Simulation summary

the reaction CH3C* + O* → CH2C* + OH* on Rh(100); rev-vdW-DF2; d(C–H) at the transition state for the bond being cleaved 1.43 Å; H-O bond length in the transition state (forming bond) 1.41 Å; ν‡ (magnitude of the imaginary frequency, fixed slab) 1553 cm-1; net Bader charge of the adsorbate at the transition state -0.99 e; zero-point energy contribution to the forward activation barrier -0.14 eV